{"formula": "zincblende Si0.5Ge0.5", "sg": "No. 216", "case": "point defect S_Si, chemically ordered alloy, defect charge +2, point group Td", "xc": "r²SCAN", "average distance between the defect S and its 4 neighbouring Ge atoms in a supercell of 64 lattice sites sampled at a single k-point [Å]": 2.513, "total spin moment m_spin [μ_B]": 0}